First-principles data

According to r2SCAN+rVV10, Ag3YbCl6 (space group P-1) has an electron density-of-states effective mass of 9.1 mₑ, an effective density of states for electrons at T = 300 K of 6.9e+20 cm⁻³, an E(next same-spin CB) − E(lowest CB) of 3.25 eV, a hole effective mass of 4.2 mₑ, a hole DOS mass m_dh of 4.6 mₑ and an effective density of states in the valence band at 300 K of 2.5e+20 cm⁻³.